{"compound": "AlP", "space_group": "F4̄3m, #216", "system": "constrained to the AlAs lattice", "method": "LDA", "shear modulus (Hill average) [GPa]": 45.06, "Young's modulus (Hill average) [GPa]": 106.1, "elastic constant C11 [GPa]": 99.24, "elastic constant C12 [GPa]": 32.43, "elastic constant C44 [GPa]": 55.07}
{"compound": "Na₃TaNb₂O₉", "space_group": "Cm, #8", "method": "GGA-PBEsol", "mean distance from the Na site to its 12 nearest neighbours [Å]": 2.802}
{"compound": "YSeH", "space_group": "P6̄m2, #187", "system": "ε_biax = +1.5% in the (0001) plane", "method": "mBJ+SOC", "hole mass (harmonic mean over directions) [m_e]": 0.298}
{"compound": "NbV", "space_group": "Cmmm, #65", "system": "ε_biax = +1.2% in the (010) plane", "method": "MACE-MPA-0 (machine-learned potential)", "energy relative to the unstrained cell [meV/atom]": 2.640, "mean in-plane stress, positive in tension [GPa]": 2.069}
{"compound": "KNaSn₇", "space_group": "P3m1, #156", "method": "PET-OMat-S (machine-learned potential)", "elastic constant C44 [GPa]": 4.76}
{"compound": "HfZrO₄", "space_group": "Cmmm, #65", "method": "HSE06@PBE", "theoretical smallest direct gap [eV]": 5.610}
{"compound": "In₂GeSiO₇", "space_group": "Cm, #8", "method": "PBEsol0", "theoretical band gap [eV]": 4.62}
{"compound": "In4Se3S", "system": "sheet", "method": "r²SCAN", "remark": "doubtful", "electron affinity [eV]": 4.27}